DFT results

r2SCAN on HSE06 geometries gives the Zn_Ga–V_O complex in InGaZnO4 in P2/m (Ga and Zn ordered in rows, charge 0, spin 1/2, on the O site with 2 Ga and 2 Zn at a mean 1.99 Å, about Cs symmetry, nucleus: In with 6 O at 2.15 to 2.23 Å, 3.56 Å from the atom with the most spin, mean of 2 alike) (remark: this charge is never the stable one) an e²Qq/h of ¹¹⁵In of 176 MHz and a ∫(ρ↑ − ρ↓) dV over the atom's Voronoi cell of 0.003 electrons.
LAK on r2SCAN geometries gives a Zn atom (bonded to 4 O; 3.85 Å from the defect) at an O vacancy with one H 3.5 Å away (charge -1; as H on metal; the missing O was bonded to 1 In, 1 Ga and 1 Zn; the metals nearest to the vacant site are Zn at 1.7 Å, In at 1.9 Å, In at 2.4 Å, Zn at 3.3 Å and In at 3.4 Å) in a-In–Ga–Zn–O with cation ratio In:Ga:Zn = 2:1:2 (remark: such values missed their lab check; a learned potential made the glass; it may ionize in a larger cell; metals trap two of the electrons, and in HSE06 such forms are almost never as stable as charge +1) an electric quadrupole interaction constant C_Q(⁶⁷Zn) of -17.4 MHz.